DFT results

Crystal & Case & Method & Remark & σ_peak (O K-edge absorption, 1st of 2 peaks) [Mb] & σ_abs at O K-edge peak 2 of 2 [Mb] \\
\hline
amorphous InGaZnO4 (cooled at 3 K/ps) & O atom (neighbours Ga at 1.88 Å (which has 4 O), Ga at 2.00 Å (5 O), In at 2.18 Å (5 O), In at 2.28 Å (5 O); 2.24 Å from the defect) at an O vacancy (charge 0; the missing O was bonded to 3 In; nearest metals In at 1.7 Å, In at 2.1 Å, In at 2.4 Å, Ga at 2.9 Å and Ga at 3.5 Å), 1 eV broadening, energy scale calibrated to ZnO's measured peak & r2SCAN with half a core hole & not checked against measurements; a learned potential made the glass & 0.97 & 1.06 \\